Calculated properties

When C(O) in ZrHfO4 (space group Pc) (orthorhombic (polar), (001) planes occupied alternately by Hf and Zr, defect charge -2, O site with CN = 4, C1 local symmetry) is calculated with r2SCAN, the average C–Hf bond length over 2 bonds to the defect C is 2.118 Å and the net spin magnetic moment is 0 Bohr magnetons.